Computed values

compound	symmetry	system	method	HSE06 CBO vs. GaN [eV]	Ev(GaN) − Ev at the HSE06 level [eV]	HSE06 limiting barrier height for carriers from GaN [eV]
CaHg₃Cd₃O₆(OH)Cl	No. 12	(0 0 1) slab, against: GaN	band alignment (HSE06, as a correction to r2SCAN+rVV10)	-4.23	2.69	-4.23